With PBEsol, we obtain for a (0001) slab of intermetallic Pt2AuAg3 in P-3m1 (7.1 Å film) a surface energy of 1.15 J/m².
With HSE12, we obtain for Hf7Nb13MoW7C21 in R3 a density of states within about 0.4 eV of the Fermi level of 0.179 states/eV per atom.